Computed values

Calculations on B diffusion along the coincidence interface between Cu (111) and Ru (0001) (13:12 coincidence cell, rotation angle 16.1°, Ru strained by -2.7% and -2.7%) with RPBE (remark: the same calculation in r2SCAN missed its lab check; an idealized interface) yield an energy of the substitutional B above the most stable state of B there of 0.38 eV and an energy of the interstitial B above the most stable state of B there of 0.00 eV.
With RPBE, we obtain for B diffusion along the Σ11 (332)[1-10] symmetric tilt grain boundary in bcc Mo (remark: the same calculation in r2SCAN missed its lab check) an energy of the substitutional B above the most stable state of B there of 0.91 eV and an energy of the interstitial B above the most stable state of B there of 0.00 eV.
Calculations on B diffusion along the Σ5 (310)[001] symmetric tilt grain boundary in fcc Ir with RPBE (remark: the same calculation in r2SCAN missed its lab check) yield an energy of the substitutional B above the most stable state of B there of 1.09 eV and an energy of the interstitial B above the most stable state of B there of 0.00 eV.
Calculations on B diffusion along the Σ11 (113)[1-10] symmetric tilt grain boundary in bcc W with RPBE (remark: the same calculation in r2SCAN missed its lab check) yield an energy of the substitutional B above the most stable state of B there of 1.99 eV and an energy of the interstitial B above the most stable state of B there of 0.00 eV.